{"compound": "Ba2PtAuZn", "space_group": "P21/m", "method": "DFT-r2SCAN", "ΔEf [eV/atom]": -0.69}
{"compound": "tetragonal AlCuV2", "space_group": "I4/mmm, no. 139", "method": "DFT-r2SCAN", "ΔEf [eV/atom]": -0.24}